formula  space group  system  theory  remark  result
4H-SiC (space group P6₃mc) in which Mn replaces 6.25% of the Si atoms (3.0×10²¹ cm⁻³)  -  ordered array of neutral impurities on quasi-cubic (k) sites, 4 nearest-neighbor C, pure host's r2SCAN lattice, local symmetry 3m, spin-orbit coupling neglected  TASK on r2SCAN geometries  not checked against measurements; another form is close in energy, and other methods may prefer it; a negative gap means that bands overlap  theoretical gap between the doped cell's filled and empty bands (at the sampled k-points) -0.388 eV
beta-gallium oxide  C2/m  Va_Ga–Hf_Ga complex, 4-fold O-coordinated Ga site (mean distance 1.84 Å) and 4-fold O-coordinated Ga site (mean distance 1.84 Å), total magnetic moment 1 μB for q = -1 and 0 μB for q = -2, metastable configuration for q = -2  DFT (r2SCAN)  it has rearranged away from the named sites; one charge is never the lowest (negative U); the host also self-traps holes; such energies were too low in their lab check  vertical emission energy if radiative (hole capture at charge -2) 0.63 eV; vertical photoionization energy (hole release from charge -1) 2.53 eV